formula	symmetry	functional	remark	highest phonon wavenumber at q = 0 (without LO–TO splitting) [cm^-1]
UBi2O6	P-3m1	LDA+U	without LO-TO splitting	646
Ga7P2As4Sb	R3m	PET-OMAD-S (machine-learned potential)	without LO-TO splitting	353
V6PdPt	Pm-3	MACE-MPA-0 (machine-learned potential)	without LO-TO splitting	203
SrHgS2O8	R-3	SevenNet-l3i5 (machine-learned potential)	without LO-TO splitting	1086